crystal, space group, case, functional, electronic DOS in a window of about ±0.4 eV centered on the Fermi energy [states/eV per atom]
tetragonal TiPt9Pd2, P4/mmm, "indium incorporated on the palladium sublattice, 1 in 4", HSE06, 0.741